First-principles data

| Crystal | Case | Functional | Remark | X-ray absorption cross-section σ at O K-edge peak 1 of 3 [Mb] | O K-edge absorption cross section at the 2nd of 3 peaks [Mb] | O K-edge absorption cross section at the 3rd of 3 peaks [Mb] |
|---|---|---|---|---|---|---|
| amorphous In-Ga-Zn oxide (In:Ga:Zn = 3:2:1) | O atom (neighbours Ga at 1.85 Å (which has 4 O), In at 2.21 Å (5 O), In at 2.28 Å (6 O), In at 2.32 Å (6 O)), defect-free, quenched sample 2, 1 eV broadening, energy scale calibrated to ZnO's measured peak | LAK with a full core hole on r2SCAN geometries | not checked against measurements; a learned potential made the glass | 1.09 | 1.12 | 0.67 |